Simulation summary

We ran hybrid DFT (HSE06) on tetragonal AlRh$_4$ (I4/m, #87) and found that its formation energy is -0.5 eV/atom.

We ran DFT (r2SCAN) on the Se$_{Te}^{0}$ defect (site 1 of 2) in rhombohedral Bi$_3$La$_8$SeTe$_4$ (R-3m, #166) (32 atoms per supercell) and found that its density of states within about 0.4 eV of the Fermi level is 0.569 states/eV per atom.

When Ca substituting for Na (site 2 of 2) in Na2CdSnS4 (I-4) (1 in 8) is calculated with MS1 (remark: doubtful: it includes the strain energy of another functional's geometry), the substitution energy is -0.5 eV.

When tetragonal Al$_5$Ni$_4$Ta (P4/mmm, #123) is calculated with PET-OMat-S (machine-learned potential), the formation energy is -0.6 eV/atom.

We ran DFT-PBEsol on tetragonal Al$_4$FeIr$_2$ (P4/mmm, #123) and found that its formation energy is -0.6 eV/atom.

We ran r2SCAN-L on the Sb$_{As}$ defect in tetragonal ordered ScP$_{0.5}$As$_{0.5}$ (P4/mmm, #123) (on 1 of 8 sublattice sites) (remark: doubtful: it includes the strain energy of another functional's geometry) and found that its substitution energy is 1.5 eV.

We ran DFT-PBEsol on a (110) film of Co$_5$Pt$_4$ (roughly 11 Å in thickness, a {100} face of the cubic parent, outermost cobalt substituted with nickel) and found that its density of states within about 0.2 eV of the Fermi level is 1.139 states/eV per atom, its spin polarisation near the Fermi level is -56.55 % and its largest spin moment on one atom is 1.920 μB.

We ran GW (G₀W₀@r2SCAN) on a neutral Hg-on-Te antisite (site 5 of 6) in Mg3Cd2HgTe6 (Cm) (36-atom cell) and found that its computed widest gap near the Fermi level is 1.850 eV and its computed gap between filled and empty levels is 1.850 eV.